Calculated properties

With RPBE on rescaled r2SCAN geometries, we obtain for the bound P–vacancy pair, with the vacancy on the Al site, in purple plague in Fm$\bar{3}$m, cubic (P adjacent to 4 Au and 6 Al) (remark: not checked against measurements; the lowest interstitial has a host atom off its site, which may take a high barrier to reach; in the undisturbed crystal it would dissolve less, bind to vacancies more strongly and perhaps move faster) a vacancy trapping energy of interstitial phosphorus neglecting zero-point energy (positive when trapping is favorable) of 1.97 eV and an energy released when the vacancy captures an interstitial P atom (positive if exothermic, with r²SCAN zero-point correction) of 1.97 eV.